First-principles data

compound  space group  case  functional  result
chalcopyrite BeSiN2  I-42d  temperature: 300  r²SCAN  c-axis lattice thermal conductivity at 300 K from the Boltzmann transport equation with r2SCAN 204.44 W m-1 K-1
γ-MoC  -  wavelength: 1240, thickness: 10  r²SCAN  CIELAB b* -5; CIELAB chroma C*_ab 5; solar absorptivity of a planar surface 52 %; visible light transmission (VLT) at 10 nm film thickness 20 %; hyperbolic window width ΔE 0.02 eV; difference in reflectivity between polarization directions at a wavelength of 1240 nm 14 points